DFT results

RuAl(110) with 1.0 Br per nm² on its terrace, etch step *AlBr + *Br → AlBr2(g) (the Al is an adatom, and takes Br from the terrace), 1.00 nm² cell | r2SCAN+rVV10 (remark: not checked against measurements; a higher saddle may lie on the way; its electronic state is in doubt; r2SCAN+rVV10's magnetism here may be an artefact) | reaction barrier: 0.49 eV | barrier for the reverse step, starting from the adsorbed products: 0.07 eV